{"formula": "Cu2(OH)3Cl", "sg": "C2/m", "xc": "HSE06", "theoretical least direct gap [eV]": 3.53}
{"formula": "C20H20I2N8", "sg": "P-1", "xc": "HSE06", "theoretical least direct gap [eV]": 3.58, "theoretical band gap with spin-orbit coupling [eV]": 3.51, "theoretical least direct gap with spin-orbit coupling [eV]": 3.57}
{"formula": "Na6NiBr6Cl2", "sg": "Fm-3m", "xc": "HSE06", "theoretical least direct gap [eV]": 3.91}
{"formula": "BiCuPtS3", "sg": "P2_12_12_1", "xc": "HSE06", "theoretical least direct gap [eV]": 1.33, "theoretical band gap with spin-orbit coupling [eV]": 0.97, "theoretical least direct gap with spin-orbit coupling [eV]": 1.00}
{"formula": "CsNaV2Cl8", "sg": "R-3", "xc": "HSE06", "theoretical least direct gap [eV]": 3.54}
{"formula": "Na2ZnSn2S6", "sg": "Fdd2", "xc": "HSE06", "theoretical least direct gap [eV]": 2.83, "theoretical band gap with spin-orbit coupling [eV]": 2.82, "theoretical least direct gap with spin-orbit coupling [eV]": 2.82, "experimental value": "band gap = 2.71 eV (orthorhombic)"}
{"formula": "RbAuSe2", "sg": "P4/mbm", "xc": "HSE06", "theoretical least direct gap [eV]": 2.12, "theoretical band gap with spin-orbit coupling [eV]": 1.77, "theoretical least direct gap with spin-orbit coupling [eV]": 2.09}
{"formula": "KNaMgCl4", "sg": "P2_1/m", "xc": "HSE06", "theoretical least direct gap [eV]": 6.35, "theoretical band gap with spin-orbit coupling [eV]": 6.34}
{"formula": "Sr2YCu3O6", "sg": "P4/mmm", "xc": "HSE06", "theoretical least direct gap [eV]": 3.33}
{"formula": "SrMn(PO4)2", "sg": "P-1", "xc": "HSE06", "theoretical least direct gap [eV]": 2.15}
{"formula": "YbCN2", "sg": "Pnma", "xc": "HSE06", "theoretical least direct gap [eV]": 2.54, "theoretical band gap with spin-orbit coupling [eV]": 1.85, "theoretical least direct gap with spin-orbit coupling [eV]": 1.94}
{"formula": "InV4Se8", "sg": "F-43m", "xc": "HSE06", "theoretical least direct gap [eV]": 1.19}
{"formula": "Rb2(PF6)Cl", "sg": "C2/m", "xc": "HSE06", "theoretical least direct gap [eV]": 6.46, "theoretical band gap with spin-orbit coupling [eV]": 6.36}
{"formula": "GeSi2Se6", "sg": "C2/c", "xc": "r²SCAN+rVV10", "theoretical least direct gap [eV]": 1.50}
{"formula": "PbTiS3", "sg": "Pnma", "xc": "r2SCAN", "theoretical least direct gap [eV]": 0.75, "theoretical band gap with spin-orbit coupling [eV]": 0.74}
{"formula": "EuIrAgH6", "sg": "F-43m", "xc": "HSE06", "theoretical least direct gap [eV]": 1.74}
{"formula": "Cs2LiMoBr6", "sg": "Fm-3m", "xc": "HSE06", "theoretical least direct gap [eV]": 2.99}
{"formula": "Li6BrCl5", "sg": "C2/m", "xc": "HSE06", "theoretical least direct gap [eV]": 7.25, "theoretical band gap with spin-orbit coupling [eV]": 7.15}
{"formula": "Fr3PoF8", "sg": "I-42m", "xc": "HSE06", "theoretical least direct gap [eV]": 2.36}
{"formula": "orthorhombic Li4SnS4", "xc": "HSE06", "theoretical least direct gap [eV]": 3.48, "theoretical band gap with spin-orbit coupling [eV]": 3.46, "theoretical least direct gap with spin-orbit coupling [eV]": 3.46, "experimental value": "band gap = 3.54 eV (orthorhombic)"}
{"formula": "Ag2CuTaS4", "sg": "Pmn2_1", "xc": "HSE06", "theoretical least direct gap [eV]": 2.38, "theoretical band gap with spin-orbit coupling [eV]": 2.16, "theoretical least direct gap with spin-orbit coupling [eV]": 2.35}
{"formula": "C3H2N2O3", "sg": "P2_1/c", "xc": "HSE06", "theoretical least direct gap [eV]": 4.52, "theoretical band gap with spin-orbit coupling [eV]": 4.32}
{"formula": "Sr3Ga2N4", "sg": "C2/c", "xc": "HSE06", "theoretical least direct gap [eV]": 2.74, "theoretical band gap with spin-orbit coupling [eV]": 2.74}
{"formula": "AgCu5Cl12", "sg": "P-1", "xc": "HSE06", "theoretical least direct gap [eV]": 1.77}
{"formula": "RbScSnCl6", "sg": "P312", "xc": "HSE06", "theoretical least direct gap [eV]": 4.22, "theoretical band gap with spin-orbit coupling [eV]": 4.15, "theoretical least direct gap with spin-orbit coupling [eV]": 4.15}
{"formula": "MgCd4Se5", "sg": "R3m", "xc": "HSE06", "theoretical least direct gap [eV]": 1.77, "theoretical band gap with spin-orbit coupling [eV]": 1.63, "theoretical least direct gap with spin-orbit coupling [eV]": 1.63}
{"formula": "Li4CoFe3(PO4)4", "sg": "Pm", "xc": "HSE06", "theoretical least direct gap [eV]": 3.52}
{"formula": "Rb2VOF5", "sg": "I4mm", "xc": "r2SCAN", "theoretical least direct gap [eV]": 3.34}
{"formula": "Na3Mg2US6", "sg": "C2/m", "xc": "HSE06", "theoretical least direct gap [eV]": 2.98}
{"formula": "FeSc2VO6", "sg": "P1", "xc": "HSE06", "theoretical least direct gap [eV]": 1.86}
{"formula": "NaNbAs2O7", "sg": "P1", "xc": "HSE06", "theoretical least direct gap [eV]": 4.50, "theoretical band gap with spin-orbit coupling [eV]": 4.39}
{"formula": "Li7P3S11", "sg": "P-1", "xc": "HSE06", "theoretical least direct gap [eV]": 3.74, "theoretical band gap with spin-orbit coupling [eV]": 3.70}